{"compound": "La2Pt8P", "space_group": "Amm2", "system": "+2.4% uniaxial strain along [100], other dimensions held", "method": "rMS-RPBEl", "mean density of states in a window of roughly ±0.4 eV centred on E_F [states/eV per atom]": 0.466}
{"compound": "Br22C10", "space_group": "P-1, #2", "system": "under biaxial strain of -0.8% in the (100) plane", "method": "r²SCAN", "mean density of states in a window of roughly ±0.4 eV centred on E_F [states/eV per atom]": 0.161}
{"compound": "Bi2SbZr3", "space_group": "Cmcm, #63", "system": "uniaxial [010] strain of -4.5%", "method": "PBEsol", "mean density of states in a window of roughly ±0.4 eV centred on E_F [states/eV per atom]": 0.673, "E_strain [meV per atom]": 29.29, "longitudinal stress in uniaxial tension (+) or compression (−) [GPa]": -9.120}
{"compound": "Ag5Pd5Sn2", "space_group": "Pmmm, #47", "system": "Pmmm ordering, 33% unlike pairs", "method": "WC", "mean density of states in a window of roughly ±0.4 eV centred on E_F [states/eV per atom]": 0.355}